Computed values

ordered Mg0.625Zn0.375Se [Cmm2, No. 35] | MS-B86bl | computed widest gap in the density of states around EF 2.511 eV | computed highest occupied to lowest unoccupied eigenvalue gap 2.511 eV
TiRhCo4 [F-43m, No. 216], neutral vacancy on the Co sublattice, 24 atoms per supercell | AM05 (remark: doubtful) | D(E) averaged from about 0.4 eV below to about 0.4 eV above EF 1.265 states/eV per atom | spin polarization around the Fermi energy -53.47 % | cell spin magnetic moment 22.34 μB | highest spin moment of any atom 1.528 μB
Al2NP [Cm, No. 8] | HSE06 hybrid DFT | length of lattice vector a 11.41 Å | cell length b 3.458 Å | c-axis lattice parameter 6.050 Å | mass density 2.804 g/cm³ | average distance from each atom to its closest neighbor 2.017 Å | angle between the a and c axes of the conventional cell 101.0 deg
WTi3Mo2C6 [C2/m], (110) surface, 8.6 Å film | optB88-vdW (remark: doubtful: it includes the strain energy of another functional's geometry) | E_surf 2.48 J/m^2
WCo2Ni [I4/mmm] | PET-OMat-S (machine-learned potential) | ΔHf -0.05 eV per atom
Cd2ZnSeTe2 [I-4m2, No. 119], (1 0 0) surface plane, film 4.4 angstroms in thickness | HSE06 hybrid DFT | computed Eg^dir 2.614 eV
Cs2SnCl3Br [I4mm, No. 107], (1 0 0) surface plane, film 13.7 angstroms in thickness | r²SCAN+SOC (remark: doubtful: it includes the strain energy of another functional's geometry) | E_surf 0.11 J/m^2
BaPd5Ga2 [Immm, No. 71] | r2SCAN meta-GGA | mean atomic volume 18.5 Å^3/atom
Sc2PdAu [P4/mmm, No. 123], (1 1 0) surface plane, film 4.7 angstroms in thickness | r²SCAN+SOC | WF 3.54 eV
CsAlTe2 [I4/mcm, No. 140] | HSE06 hybrid DFT | computed bandgap energy 2.77 eV
Mn2Pt9Pd [P4/mmm, No. 123], neutral vacancy on the Pd sublattice, 48 atoms per supercell | DFT (PBEsol) | D(E) averaged from about 0.4 eV below to about 0.4 eV above EF 1.047 states/eV per atom | spin polarization around the Fermi energy 19.46 % | highest spin moment of any atom 3.795 μB
TiTaSn [I4/mmm, No. 139], (0 0 1) surface plane, film 21.9 angstroms in thickness | r²SCAN+SOC (remark: doubtful: it includes the strain energy of another functional's geometry) | E_surf 0.90 J/m^2
β-molybdenum digermanide [I4/mmm, No. 139], Ta-for-Ge substitution, 1 in every 18 substituted | HSE06 hybrid DFT | energy of substitution 1.33 eV
RuNi2Cu [P4/mmm, No. 123], (1 1 0) surface plane, film 5.4 angstroms in thickness | BEEF-vdW | WF 5.00 eV
Pd4Pt4Zn3 [Cm] | PET-OMAD-S (machine-learned potential) | vt (polycrystal) 1.889 km/s | Debye temperature from elastic wave velocities 261.0 K
YInAl2 [P4/mmm, No. 123] | HSE06 hybrid DFT | D(E) averaged from about 0.4 eV below to about 0.4 eV above EF 0.316 states/eV per atom
Sc2Ru4GaAl [P4/mmm, No. 123], neutral Ga-on-Al antisite defect, 32 atoms per supercell | DFT (PBEsol) | D(E) averaged from about 0.4 eV below to about 0.4 eV above EF 0.997 states/eV per atom
Ba3Sr2Pt [Immm, No. 71], (1 0 0) surface plane, film 8.8 angstroms in thickness | r2SCAN meta-GGA | average distance from each atom to its closest neighbor 3.414 Å | film thickness measured between the outermost atomic centers 7.017 Å | separation of the closest pair of atoms 2.977 Å
Rb2NiH4 [I4/mmm, No. 139], (1 0 0) surface plane, film 11.7 angstroms in thickness | HSE06 hybrid DFT | E_surf 0.23 J/m^2
AgIn3As2S2 [P-4m2, No. 115], neutral vacancy on the In sublattice (next to 4 As), 32 atoms per supercell | r2SCAN meta-GGA | mean radial displacement of the defect's first coordination shell (positive outward) -0.355 Å | maximum displacement of a host atom from its unrelaxed position 0.356 Å
Ti3MoGa2 [P4/mmm] | r2SCAN meta-GGA | D(E) averaged from about 0.2 eV below to about 0.2 eV above EF 0.533 states/eV per atom
Sc3RhGa3Si2 [P-62m, No. 189], (10-10) surface plane, film 11.3 angstroms in thickness | r2SCAN meta-GGA | computed bandgap energy 0.00 eV
Zr3Ge3N8 [Imm2, No. 44], neutral vacancy on the N sublattice (next to 3 Ge and 1 Zr), 28-atom cell, chemical potentials of the pure elements | PET-OMAD-S (machine-learned potential) | E_f 1.53 eV
RuPt2Al4 [R-3m, No. 166], (11-20) surface plane, film 10.5 angstroms in thickness | r2SCAN meta-GGA | E_surf 1.85 J/m^2
Li3NbO4 (lithium orthoniobate) [I4/mmm, No. 139], (1 0 0) surface plane, film 6.1 angstroms in thickness | optB88-vdW | ionisation energy 6.49 eV
zinc-blende beryllium sulfide [F-43m, No. 216], Si-for-Be substitution, 1 in every 27 substituted | r2SCAN meta-GGA | energy of substitution 5.27 eV
BaRh2Sn [P63/mmc] | r2SCAN meta-GGA | length of lattice vector a 4.569 Å | c-axis lattice parameter 11.20 Å | mass density 7.576 g/cm³ | average distance from each atom to its closest neighbor 2.791 Å | separation of the closest pair of atoms 2.664 Å
ScAl2N3 [Cm, No. 8] | DFT (PBEsol) | computed widest gap in the density of states around EF 3.448 eV | computed highest occupied to lowest unoccupied eigenvalue gap 3.448 eV
InSbSTe2 [Pm, No. 6], two-dimensional crystal, 2 layers thick | r²SCAN+D3(BJ) (remark: doubtful) | conduction band minimum below the vacuum level 5.44 eV
SrMg3SnN4 [Cm, No. 8] | PET-OMAD-S (machine-learned potential) | ΔHf -0.68 eV per atom
V2FeS4 [C2/m, No. 12] | TM | net magnetization 0.39 μB per atom
Sc4NiCu3 [P4/mmm, No. 123], (1 1 0) surface plane, film 9.0 angstroms in thickness | HSE06 hybrid DFT | WF 3.45 eV